Formula	Symmetry	System	Theory	Result
Ba₂AuBi	Fm-3m, No. 225	carriers: holes	full matrix elements in PBEsol, on HSE06's bands	μh from full matrix elements 320 cm2/V·s
MgNb₂O₄	Pnnm, No. 58	-	r²SCAN, at 300 K with vibrations	V(300 K) from r2SCAN with phonon contributions 11.26 Å^3/atom
AgGa₃Sb₂Te₂	P-4m2, No. 115	temperature: 300	r²SCAN+rVV10	lattice thermal conductivity along the c axis at 300 K (BTE, r2SCAN) 1.38 W m-1 K-1
(100) LiRu₇N surface	Cmc2₁, No. 36	-	r²SCAN	surface energy per unit area 1.1 J m-2